- orthorhombic C2LuNi (space group No. 38): DFT (r2SCAN) (remark: not checked against measurements; the lattice has imaginary phonons at 295 K in one or more functionals) Fermi surface area summed over both spins 14.5 Å⁻², mean Fermi velocity 4.95 ×10⁵ m/s, density of states at the Fermi level 0.221 states/(eV atom)
- cubic Ir (iridium) (space group No. 225), in biaxial tension in (110), equal strains in the plane, free along its normal: DFT (r2SCAN) mean in-plane true stress (at 0.8% biaxial strain) 6.25 GPa, mean in-plane true stress (at 2% biaxial strain) 14.8 GPa, mean in-plane true stress (at 4% biaxial strain) 26.7 GPa, mean in-plane true stress (at 6% biaxial strain) 35.9 GPa